Within rev-vdW-DF2, monoclinic GeBiSe (C2/m, #12) is found to have a formation energy of 0.0 eV per atom.
TaNbAsP (Cm) (1 + 1 superlattice) was studied in AM05, where its formation energy equals -0.9 eV per atom.
AlY3C (Pm-3m) was studied in HSE06 hybrid DFT (remark: doubtful: it includes the strain energy of another functional's geometry), where its formation energy equals -0.6 eV per atom.
tetragonal lanthanum platinum gallium nitride (LaPtGaN) (P4/nmm, #129) was studied in r2SCAN meta-GGA, where its formation energy equals -1.2 eV per atom.